Computed values

1. tetragonal Cu3Fe6Ir2Pd [P4/mmm]: DFT-HSE06 (remark: doubtful: it includes the strain energy of another functional's geometry) formation energy 0.03 eV/atom
2. orthorhombic Hf2SiZn3 [Fmmm]: DFT-PBEsol lowest optical phonon at the zone centre (negative if imaginary) -48.18 cm⁻¹
3. TiW2Ga3 [Cmmm]: WC density of states within about 0.2 eV of the Fermi level 0.568 states/eV per atom
4. monoclinic AgI6Ta [C2/m]: HSE06+D3 mean distance from the Ag site to its 6 nearest neighbours 3.091 Å
5. rhombohedral C2CdFeO6 [R-3], spins ferromagnetic: r2SCAN+rVV10 formation energy -1.50 eV/atom
6. LiBi4Sb3O14 [C2/c]: r2SCAN+D3(BJ) (remark: without LO-TO splitting) highest zone-center phonon frequency 771 cm-1
7. monoclinic Cs2InSb [P21/m]: revTPSS (remark: doubtful) mean electron effective mass 0.99 m_e
8. tetragonal BaHLaS2 [P4/nmm]: TASK calculated smallest direct gap 1.160 eV